{"compound": "tetragonal InTe", "space_group": "I4/mcm", "method": "HSE06+SOC", "undoped Seebeck coefficient (a, 300 K) [μV/K]": 9, "undoped Seebeck coefficient (a, 600 K) [μV/K]": 1, "undoped Seebeck coefficient (a, 900 K) [μV/K]": -7, "undoped Seebeck coefficient (c, 300 K) [μV/K]": -396, "undoped Seebeck coefficient (c, 600 K) [μV/K]": -290, "undoped Seebeck coefficient (c, 900 K) [μV/K]": -261}